Calculated properties

HSE06 on r²SCAN geometries gives a Zn atom (bonded to 4 O; 2.98 Å from the defect) at interstitial H (charge -1; as a hydroxyl; nearest metals Ga at 2.6 Å, In at 2.7 Å, In at 2.7 Å, In at 2.9 Å and Zn at 3.0 Å) in amorphous InGaZnO₄ with a low mass density of 5.24 g cm⁻³ (remark: such values missed their lab check; a learned potential made the glass; metals trap two of the electrons, and in HSE06 such forms are almost never as stable as charge +1; includes a lasting rearrangement of the glass) a ⁶⁷Zn quadrupole coupling C_Q (eQV_zz/h) of -29.9 MHz.